First-principles data

When a single Ni adatom on a free-standing 2H-WSe2 monolayer biaxially strained by −2% (compressive) is calculated with DFT-HSE06 (remark: such sites, shapes and spins missed their lab check), the total magnetic moment (spin only) in charge state +1 is 1 μ_B, the nearest-neighbour Ni–Se distance in charge state +1 is 2.33 Å, the height of nickel above the surface atomic plane of the 2D layer (charge state +1) is 1.30 Å, the Bader charge of Ni for the defect in charge state +1 is 0.53 e, the total magnetic moment (spin only) in charge state 0 is 0.0 μ_B and the nearest-neighbour Ni–Se distance in charge state 0 is 2.20 Å.
When polar orthorhombic (Pca21) Hf0.5Zr0.5O2 with Sr on 3.12% of the cation sites, compensating vacancies on 1.56% of the O sites and uncompensated vacancies on 3.12% of the O sites (stress-free, one quasi-random Zr16Hf15SrO61 cell, single domain, axis 1 the long one and 3 along the polarization as counted from fluorite) is calculated with DFT-PBEsol (remark: not checked against measurements), the C44 is 78 GPa, the C55 is 77 GPa and the C66 is 112 GPa.
We ran r²SCAN ΔSCF on chromium incorporated on the titanium sublattice in rutile titanium(IV) oxide [P4_2/mnm] (charge +2, atom: Ti with 6 O at 1.84 to 2.22 Å, 3.6 Å from the defect) (remark: such values missed their lab check, which had only other elements) and found that its Ti 2p core-level shift relative to the perfect crystal is -0.13 eV, its Ti 2p BE shift due to initial-state effects, relative to the perfect lattice is -0.19 eV and its final-state contribution to the Ti 2p core-level shift relative to the perfect crystal is 0.06 eV.
When one impact of a neutral 15 eV Ar atom on reconstructed F-terminated amorphous SiO2 (at normal incidence, lateral offsets 0.56 Å from F (1.4 Å down from the top) and 0.92 Å from Si (2.3 Å down from the top), surface at 0 K) is calculated with PBEsol on r²SCAN geometries (remark: not checked against measurements; one trajectory, not a mean; a learned potential made the glass), the E_final − E_initial (relaxed slab + outgoing species at rest vs. untouched slab + free projectile) is 0.86 eV.
When a Ga atom (bonded to 6 O; to 5 O without the defect; 2.99 Å from the defect) at an O vacancy (charge 0; the missing O was bonded to 1 In and 2 Ga; nearest metals Ga at 1.6 Å, In at 1.7 Å, Ga at 1.9 Å, Ga at 3.0 Å and Ga at 3.4 Å) in amorphous In-Ga oxide (In:Ga = 1:2) is calculated with DFT-r2SCAN (remark: such values missed their lab check; a learned potential made the glass), the nuclear quadrupole coupling constant C_Q of ⁷¹Ga is 19.5 MHz and the electric field gradient asymmetry parameter is 0.28.
We ran PBE0-D3(BJ)//ωB97X-D3(BJ) on the gas-phase dissociation Sc(OEt)3 → Sc(OEt)2 + OEt (remark: not checked against measurements; a structure keeps a stray imaginary mode) and found that its bond dissociation energy (BDE) at 0 K is 4.63 eV.
When the reaction O-Sn(iPr)(NMe2)2* + H2O → O-Sn(iPr)(NMe2)(OH)* + HNMe2 (co-reactant's ligand exchange; following O-H* + Sn(iPr)(NMe2)3 → O-Sn(iPr)(NMe2)2* + HNMe2; the grafted Sn is bonded to one O and one OH of the surface) on hydroxylated wz-ZnO(0001) with 5.6 bridging OH per nm² (surface supercell of 1.08 nm²) is calculated with transition-state theory on r²SCAN+rVV10 (remark: this method missed its lab check on barriers; a higher saddle may lie on the way; a lower path may exist; the barrier may be largely the molecule's release from another site; the polar slab has an unscreened field), the log10 of the rate in s⁻¹ per unoccupied site for gas-phase reactant at 1 Torr crossing the barrier at 300 °C is 2.5, the log10 of the rate in s⁻¹ per unoccupied site for gas-phase reactant at 1 Torr crossing the barrier at 400 °C is 2.4, the log₁₀ of the first-order rate constant for reaction from the adsorbed state, in s⁻¹, at 100 °C is -0.8, the log₁₀ of the first-order rate constant for reaction from the adsorbed state, in s⁻¹, at 200 °C is 2.3, the log₁₀ of the first-order rate constant for reaction from the adsorbed state, in s⁻¹, at 300 °C is 4.3 and the log₁₀ of the first-order rate constant for reaction from the adsorbed state, in s⁻¹, at 400 °C is 5.7.
When a C atom (in C5HF6O2; bonded to 3 F and C; one of 2 alike) of reacted hexafluoroacetylacetone (enol) (split into C5HF6O2 (on In and Zn) and H (on O)) on pristine am-InGaZnO4 surface (surface coverage 0.86 nm⁻²) is calculated with HSE06 ΔSCF on r²SCAN+rVV10 geometries (remark: not checked against measurements; one small patch, and a learned potential made the glass; other products may be lower; less sure, as electrons probably drifted into a level that the hole pulls down), the core-level shift of C 1s with respect to the C bonded to 3 F and C in gaseous hexafluoroacetylacetone, averaged over 2 such atoms is -0.70 eV.
We ran ωB97M-V/C-PCM//B3LYP-D4 on the aqueous-phase oxidation of In(OH)2(H2O)-PH2 (a model cluster for InP) with H2O2 at the In-P bond (1 extra explicit H2O, 1 M etchant, multistep oxidation) (remark: this method missed its lab check; includes the metal's uptake of water; the metal may hold too few waters) and found that its ΔGPC relative to isolated reactants (T = 25 °C) is -312.1 kJ/mol.
We ran r²SCAN ΔSCF on a Zn atom (neighbours O at 1.94, 1.95, 1.96 and 2.06 Å; nearest metal Ga at 2.98 Å) in non-crystalline In–Ga–Zn oxide with [In]:[Ga]:[Zn] = 1:2:1 (quenched structure 7, no defects) (remark: not checked against measurements; a learned potential made the glass) and found that its XPS chemical shift ΔEb of the Zn 2p level relative to its mean in the defect-free film is -0.12 eV.
We ran DFT-r2SCAN on a Ge vacancy near the SiO2/Si0.5Ge0.5(001) interface (Si0.5Ge0.5 strained to Si) (interface 2, 6.2 Å into the Si0.5Ge0.5, site coordinated by 2 Ge and 2 Si, Fermi level at the valence-band maximum of Si0.5Ge0.5, relative to Ge) (remark: one site in one model; not converged with the cell's size; not checked against measurements) and found that its E^f (q = +1) is 3.57 eV, its E^f (q = -1) is 3.15 eV and its E^f (q = -2) is 3.44 eV.
We ran r²SCAN ΔSCF on r²SCAN+rVV10 geometries on a Si atom (in SiH3; bonded to 3 H, and to Al of the surface) of the adsorbed product of the step SiH4 → SiH3* + H* on bare Al(111) (coverage 0.91 per nm²) (remark: its lab check passed, but had no case like this; the product may have lower forms) and found that its Si 2p3/2 binding energy (referenced to the Fermi level, calibrated to one measured line) is 99.20 eV.